First-principles data

Formula  Space group  Case  Functional  Result
IrPTe  #61  oxygen on the phosphorus site (O$_\text{P}$)  r2SCAN with HSE06 band edges  zero-phonon line (ZPL) for hole capture at q = 0 1.03 eV; Franck–Condon shift for hole capture at charge 0 0.16 eV; average phonon energy ⟨ħω⟩ for hole trapping at a defect of charge 0 35 meV; lower bound on the Huang–Rhys factor S for hole capture in charge state 0 4.6; classical activation energy for non-radiative capture of a hole by the defect with charge 0 1.18 eV; E$_{em}$ (radiative h⁺ capture, initial charge 0) 0.87 eV
AgCd2AlS4  I-42m  (001) surface, ending in half a plane of Cd over 2 S  r2SCAN  γ$_{surf}$ 0.6 J/m2